DFT results

With r²SCAN, we obtain for Hg<sub>3</sub>PI<sub>3</sub> (Pm) a ΔH<sub>f</sub> of -0.34 eV per atom.
With MS1, we obtain for IrWNb<sub>2</sub>O<sub>8</sub> (Imm2) a mean atomic volume of 11.5 A^3/atom.
With LDA, we obtain for C<sub>36</sub>H<sub>22</sub>Br<sub>3</sub>N<sub>10</sub> (P-1) (under an applied pressure of 0.5 GPa) a magnetic moment of 0.00 μB per atom.
Calculations on Ni<sub>2</sub>Ge<sub>3</sub> (C2/c) with PET-OMat-S (machine-learned potential) yield a mean atomic volume of 15.8 A^3/atom.
With GGA-PBEsol, we obtain for Pd<sub>4</sub>MnSc<sub>3</sub> (P4/mmm) a density of states within about 0.2 eV of the Fermi energy of 0.821 states/eV per atom, a spin polarization around the Fermi energy of -21.16 % and a maximum site-projected spin moment of 3.173 μ_B.
Calculations on TaBiBa<sub>2</sub>O<sub>6</sub> (C2/m) with MS2 (remark: doubtful: it includes the strain energy of another functional's geometry) yield a ΔH<sub>f</sub> of -2.69 eV per atom.
With r2SCAN+rVV10, we obtain for Cr5B3 (I4/mcm) (+1.5% biaxial strain in the (001) plane) a density of states within about 0.4 eV of the Fermi energy of 0.777 states/eV per atom.
With MACE-MPA-0 (machine-learned potential), we obtain for Co<sub>2</sub>TiAs<sub>2</sub> (P-3m1) (uniaxial strain ∥ [1-100]: +1.5%) a mean atomic volume of 15.1 A^3/atom.
Calculations on MoW<sub>2</sub>Si<sub>5</sub>C<sub>8</sub> (R3m) with r²SCAN yield a lattice parameter a of 3.098 Å, a c-axis length of 65.33 Å, a mass per unit volume of 6.424 g/cm³ and a mean NN distance of 1.917 Å.
With LDA, we obtain for AlNaS<sub>2</sub> (R3m) a ΔH<sub>f</sub> of -1.24 eV per atom.
With HSE06, we obtain for Al<sub>3</sub>Ga<sub>2</sub>InAs<sub>6</sub> (P3m1) (+1.6% uniaxial deformation along [11-20], cell otherwise fixed) an electron band mass of 0.17 mₑ.
With r²SCAN, we obtain for Zn<sub>2</sub>Ni<sub>4</sub>HfGe (P4/mmm) a C<sub>33</sub> of 193.9 GPa, a C<sub>44</sub> of 85.51 GPa, a ν<sub>VRH</sub> of 0.355, an isotropic aggregate V<sub>P</sub> of 4.913 km s⁻¹, a polycrystalline transverse sound velocity of 2.331 km s⁻¹ and a Debye temperature derived from elastic moduli of 334.0 K.
Calculations on Cr<sub>2</sub>MnGeS<sub>6</sub> (R3) (R3-ordered, unlike-pair fraction 75%) with GGA-PBEsol yield a magnetic moment of 0.70 μB per atom.
With GGA-PBEsol, we obtain for CdMgLi<sub>2</sub>N<sub>2</sub> (R3m) (in the unit cell of Li<sub>2</sub>MgZnN<sub>2</sub>) an electron band mass of 0.18 mₑ.
Calculations on RhCaCl<sub>6</sub> (R-3) (+3.38% [0001]/[11-20] shear strain) with PBEsol+DMFT yield a largest persistent d-electron local moment in the paramagnet of 0.518 μ_B, a maximum instantaneous local moment of a d shell of 1.367 μ_B and a m*/m<sub>band</sub> of 1.522.
Calculations on ZrHf<sub>3</sub>CN<sub>2</sub> (R3m) (uniaxial strain ∥ [11-20]: +3%) with PET-OMAD-S (machine-learned potential) yield a mean atomic volume of 13.7 A^3/atom.
Calculations on CsGeBiCl<sub>6</sub> (P312) with GGA-PBEsol yield a C<sub>33</sub> of 12.85 GPa, a C<sub>44</sub> of 5.55 GPa, a ν<sub>VRH</sub> of 0.370, an isotropic aggregate V<sub>P</sub> of 2.362 km s⁻¹, a polycrystalline transverse sound velocity of 1.074 km s⁻¹ and a Debye temperature derived from elastic moduli of 109.6 K.
Calculations on Ta2WO8 (P1) (on the lattice of V2WO8) with WC yield a theoretical direct gap E<sub>g</sub>,dir of 1.375 eV.
With PET-MAD-S 1.6 (machine-learned potential), we obtain for YHfSb (P4/nmm) a C<sub>44</sub> of 37.88 GPa, a ν<sub>VRH</sub> of 0.293, an isotropic aggregate V<sub>P</sub> of 3.839 km s⁻¹, a polycrystalline transverse sound velocity of 2.077 km s⁻¹ and a Debye temperature derived from elastic moduli of 235.6 K.
Calculations on Mg<sub>3</sub>LiKO<sub>4</sub> (Cm) with PBEsol+D3 yield a hole effective mass m<sub>h</sub>* harmonically averaged over directions of 3.140 mₑ.
With GGA-PBEsol, we obtain for Ru<sub>2</sub>Co<sub>2</sub>Hf<sub>3</sub>Si<sub>5</sub> (Pmm2) a mean atomic volume of 15.8 A^3/atom.
Calculations on Sn<sub>3</sub>S<sub>5</sub>Te (P3m1) with HSE06+D3(BJ) yield a theoretical E<sub>g</sub> of 0.00 eV.
Calculations on USiS (P4/nmm) ((001)-plane biaxial strain: +2.4%) with TM yield a density of states within about 0.2 eV of the Fermi energy of 1.249 states/eV per atom, a spin polarization around the Fermi energy of 70.92 %, a maximum site-projected spin moment of 1.774 μ_B, an energy difference ΔE with respect to the unstrained lattice of 19.67 meV/atom and a mean in-plane stress σ<sub>∥</sub> (positive = tensile) of 6.768 GPa.
With r2SCANh, we obtain for CdSr<sub>2</sub>SeO<sub>6</sub> (Fm-3m) a theoretical E<sub>g</sub> of 1.99 eV.